Calculated properties

r²SCAN+rVV10 gives the reaction TiCl3* → TiCl2* + Cl* (further dissociation; following TiCl4 → TiCl3* + Cl*; the grafted Ti is bonded to three Ru of the surface) on uncovered Ru(0001) surface (in-plane supercell area 1.01 nm²) (remark: the saddle covers only a later part of the step) a Bader atomic charge Q(Ru) of the reacting atom in the transition-state structure of 0.12 e, a Bader atomic charge Q(Ti) of the reacting atom in the transition-state structure of 1.50 e and a Bader atomic charge Q(Cl) of the reacting atom in the transition-state structure of -0.51 e.